Calculated properties

CrGa2 (P6/mmm) | PBEsol | lowest optical phonon frequency at Γ (imaginary shown as negative): -25.84 cm⁻¹
Sr2Pb2SiGe (Imma) | r2SCAN | computed electronic band gap: 0.00 eV
TiMnFe2 (P4/mmm) | RPA@PBEsol (remark: doubtful: it includes the strain energy of another functional's geometry) | heat of formation: -0.06 eV/atom
In2Ga2B4AsP7 (P1), P1 order with 25% unlike pairs | PET-OMat-S (machine-learned potential) | energy relative to the P1 ordering with 32% unlike pairs: 20.88 meV per atom
CaSn2Se3 (Immm) | PET-OMat-S (machine-learned potential) (remark: without LO-TO splitting) | ω_max(Γ): 175 cm⁻¹
Pb2SiO4 (Pnma), at 7.5 GPa | DD-RSH-CAM | computed electronic band gap: 4.75 eV
CuAuSn6 (R-3) | r2SCAN | mean atomic volume: 24.4 Å^3/atom
Ti2Sb2TeSe (Imm2), at 1.5 GPa | r²SCAN+rVV10 | density of states within about 0.2 eV of the Fermi energy: 0.190 states/eV per atom